Simulation summary

Ca4NiPd3Zn2 (space group C2); r2SCAN+rVV10; density of states within about 0.2 eV of the Fermi energy: 0.412 states/eV per atom
GeSi$_{6}$C (space group Amm2); DFT (r2SCAN); density of states within about 0.2 eV of the Fermi energy: 0.066 states/eV per atom
Nb$_{4}$N$_{3}$ (space group R$\bar{3}$m); DFT (r2SCAN); density of states within about 0.2 eV of the Fermi energy: 0.432 states/eV per atom
PdMnN$_{2}$ (space group I$\bar{4}$2d); AM05; density of states within about 0.2 eV of the Fermi energy: 0.788 states/eV per atom
Mo$_{2}$TaS$_{3}$Se$_{3}$ (space group Cm); vdW-DF-C09; density of states within about 0.2 eV of the Fermi energy: 0.250 states/eV per atom
ZnFe$_{2}$RuC (space group P4/mmm), +1.2% uniaxial strain along [001]; DFT-PBEsol; density of states within about 0.2 eV of the Fermi energy: 0.675 states/eV per atom; DOS spin polarization near E$_{F}$: -47.08 %; maximum atom-resolved spin moment: 1.876 Bohr magnetons; MCA energy (positive for easy-axis anisotropy): 0.255 meV/atom; magnetocrystalline anisotropy energy density (positive for an easy axis): 3.608 MJ/m³; orbital moment of the most magnetic element: 0.061 Bohr magnetons
AlAuSc (space group P$\bar{6}$2m), on the lattice of ScAuIn; HSE12s; density of states within about 0.2 eV of the Fermi energy: 0.222 states/eV per atom
Co$_{3}$Ru$_{6}$Mo (space group P3m1), +3% biaxial strain in the (10-10) plane, other dimensions held; DFT-PBEsol; density of states within about 0.2 eV of the Fermi energy: 1.067 states/eV per atom; DOS spin polarization near E$_{F}$: -12.37 %; maximum atom-resolved spin moment: 1.600 Bohr magnetons; strain energy per atom: 44.43 meV/atom; average in-plane stress (tensile positive): 16.97 GPa
Zn$_{5}$Ag (space group Cmmm), -0.75% uniaxial strain along [010]; r2SCAN+rVV10; density of states within about 0.2 eV of the Fermi energy: 0.273 states/eV per atom; strain energy per atom: 0.284 meV/atom; uniaxial normal stress (compression negative): -0.860 GPa
CrB (space group Cmcm), +3% shear strain between [001] and [010]; DFT-PBEsol; density of states within about 0.2 eV of the Fermi energy: 0.666 states/eV per atom; mean Fermi velocity ⟨v$_{F}$⟩: 3.410 10⁵ m/s; strain energy per atom: 5.543 meV/atom; τ: 7.211 GPa
Lu$_{2}$O$_{2}$Cl$_{5}$ (space group Cmmm), on the lattice of U2O2Cl5; TASK; density of states within about 0.2 eV of the Fermi energy: 1.770 states/eV per atom
La$_{3}$MgS (space group Pmmm); hybrid DFT (HSE06); density of states within about 0.2 eV of the Fermi energy: 0.703 states/eV per atom; G$_{Hill}$: 14.67 GPa; Hill-averaged Young's modulus: 38.32 GPa; Poisson's ratio from the Hill-averaged bulk and shear moduli: 0.306; longitudinal sound speed in the polycrystalline material: 3.345 km s⁻¹; aggregate shear-wave velocity V$_{S}$: 1.770 km s⁻¹
BaYTi2O6 (space group P4/mmm); hybrid DFT (HSE06); density of states within about 0.2 eV of the Fermi energy: 0.164 states/eV per atom
Al$_{2}$CuNi$_{3}$ (space group P3m1); DFT (LDA); density of states within about 0.2 eV of the Fermi energy: 0.673 states/eV per atom
Sn$_{4}$Pd$_{3}$Co (space group P$\bar{3}$m1); DFT-PBEsol; density of states within about 0.2 eV of the Fermi energy: 0.512 states/eV per atom; G$_{Hill}$: 44.93 GPa; Hill-averaged Young's modulus: 120.6 GPa; elastic modulus C$_{11}$: 164.3 GPa; elastic modulus C$_{12}$: 114.8 GPa; elastic modulus C$_{13}$: 92.53 GPa
CoZrTaSi$_{2}$ (space group C2/m), on the lattice of HfZrCoSi2; MS-PBEl; density of states within about 0.2 eV of the Fermi energy: 0.483 states/eV per atom
L12 GaFe$_{3}$, +1.5% uniaxial strain along [111], other dimensions held; WC; density of states within about 0.2 eV of the Fermi energy: 0.474 states/eV per atom; mean Fermi velocity ⟨v$_{F}$⟩: 2.797 10⁵ m/s; DOS spin polarization near E$_{F}$: -33.16 %; maximum atom-resolved spin moment: 2.353 Bohr magnetons; vs observed: unstrained GaFe3 (Fm-3m): ordered moment 2.18 μB (for Fe, 298 K, site D)
PdV$_{2}$Si$_{2}$ (space group P4/mbm); rev-vdW-DF2; density of states within about 0.2 eV of the Fermi energy: 0.860 states/eV per atom
Cr$_{5}$V$_{3}$ (space group P4/mmm), +2% biaxial strain in the (110) plane; DFT (r2SCAN); density of states within about 0.2 eV of the Fermi energy: 0.607 states/eV per atom; average in-plane stress (tensile positive): 6.434 GPa
HgBeGe$_{2}$As$_{4}$ (space group I$\bar{4}$2m); optPBE-vdW; density of states within about 0.2 eV of the Fermi energy: 0.100 states/eV per atom
CdScAu (space group P-62m), on the lattice of MgScAu; r2SCAN-L; density of states within about 0.2 eV of the Fermi energy: 0.794 states/eV per atom
IrGe (space group Pnma); DFT-PBEsol; density of states within about 0.2 eV of the Fermi energy: 0.578 states/eV per atom
AlAuB4 (space group P6/mmm); DFT (r2SCAN); density of states within about 0.2 eV of the Fermi energy: 0.146 states/eV per atom
NbHf$_{4}$N$_{4}$ (space group I4/m), at 20 GPa; r2SCAN-L; density of states within about 0.2 eV of the Fermi energy: 0.299 states/eV per atom
Sn$_{4}$Ni$_{3}$ (space group P$\bar{3}$m1), on the lattice of Ge3Sn4; DFT (LDA) (remark: doubtful: the average over energy may be far from the value at the Fermi level itself, and can even change the other way); density of states within about 0.2 eV of the Fermi energy: 0.614 states/eV per atom
U$_{2}$NBiS$_{2}$ (space group P$\bar{4}$m2); DFT-PBEsol; density of states within about 0.2 eV of the Fermi energy: 1.630 states/eV per atom; DOS spin polarization near E$_{F}$: 71.70 %; maximum atom-resolved spin moment: 1.938 Bohr magnetons
TaW4Cr4 (space group I4/mmm), +1% biaxial strain in the (001) plane; DFT-PBEsol; density of states within about 0.2 eV of the Fermi energy: 0.558 states/eV per atom; strain energy per atom: 4.377 meV/atom; average in-plane stress (tensile positive): 5.009 GPa
AuNi$_{2}$Hf$_{2}$ (space group P4/mbm); DFT-PBEsol; density of states within about 0.2 eV of the Fermi energy: 0.546 states/eV per atom
B2 CoGa (space group Pm-3m), -0.75% biaxial strain in the (111) plane; OFR2; density of states within about 0.2 eV of the Fermi energy: 0.664 states/eV per atom; mean Fermi velocity ⟨v$_{F}$⟩: 2.619 10⁵ m/s; strain energy per atom: 2.107 meV/atom; average in-plane stress (tensile positive): -3.085 GPa
V$_{2}$WHfSi$_{4}$ (space group Pmm2); MS-B86bl; density of states within about 0.2 eV of the Fermi energy: 0.590 states/eV per atom
L12 triiron aluminide; DFT (LDA); density of states within about 0.2 eV of the Fermi energy: 0.922 states/eV per atom; DOS spin polarization near E$_{F}$: -4.34 %; maximum atom-resolved spin moment: 2.114 Bohr magnetons; vs observed: Fe3Al (phase not stated): ordered moment 1.46 μB (for Fe, Fe_A site, simple-cubic sublattice, neutron diffraction)
La2N (space group P63mc); DFT (LDA); density of states within about 0.2 eV of the Fermi energy: 0.942 states/eV per atom